First-principles data

| crystal | space group | functional | remark | net spin moment [μ_B/atom] |
|---|---|---|---|---|
| Y2Si3O3N4 | P-421m | DFT (r2SCAN) | - | 0.00 |
| CrScTeO6 | P321, trigonal | hybrid DFT (HSE06) | the magnetic order is undecided | 0.11 |
| lithium tetracyanoborate | P-43m, cubic | DFT (r2SCAN) | - | 0.00 |
| BaTeS3 | Pnma, orthorhombic | r2SCAN+rVV10 | - | 0.00 |